DFT results

According to HSE, Na4CaSi2Te6 (C2) has a theoretical energy band gap of 2.68 eV.

At the HSE level, Na₂Pb₂C₃O₉ (Amm2) shows a theoretical energy band gap of 4.86 eV.